NiSi in Pnma, randomly placed B atoms on Si sites, 12.0 per 100 lattice sites, or 24% of the Si sites
functional: GGA-PBEsol
remark: a cell changed shape, which a film might not allow
smallest nearest-neighbour separation between boron atoms: 2.19 Å
closest B···Si contact: 2.26 Å
closest B···Ni contact: 2.00 Å
smallest nearest-neighbour separation between silicon atoms: 2.45 Å
closest Si···Ni contact: 2.19 Å
smallest nearest-neighbour separation between nickel atoms: 2.40 Å

[Ga(OH)(H₂O)₅]²⁺ in aqueous solution, octahedral, spin multiplicity 1
functional: ωB97M-V/SMD//B3LYP-D4 with no outer waters
E_HOMO: -11.111 eV
lowest virtual orbital energy ε_L (possibly a diffuse state): 0.175 eV
gas-to-solution transfer energy (continuum solvent model): -987.6 kJ/mol
dipole moment about the center of mass: 6.63 D

Fe + Re system (two neutral atoms in free space), state: lowest found, energy reference: free atoms
functional: scalar-relativistic r2SCAN
remark: not checked against measurements; lacks spin-orbit coupling, which matters here
potential energy of interaction with the atoms 1.6 Å apart: 2.134 eV
potential energy of interaction with the atoms 1.8 Å apart: -0.400 eV
potential energy of interaction with the atoms 2 Å apart: -1.309 eV

HI adsorbate on a clean TiO₂(101) substrate (anatase phase), intact molecule, surface coverage 0.86 nm^-2
functional: rev-vdW-DF2//r2SCAN+rVV10
remark: not checked against measurements; at best metastable, as a reacted form is lower in r2SCAN+rVV10
binding energy to the surface (negative if bound): -0.44 eV